Crystal; Space group; Method; Remark; Enthalpy of formation [eV atom⁻¹]
Mo6RhCu; Pm-3, No. 200; GGA-PBEsol; -; 0.05
NiAgSn8; C222, No. 21; vdW-DF-cx; doubtful: it includes the strain energy of another functional's geometry; -0.11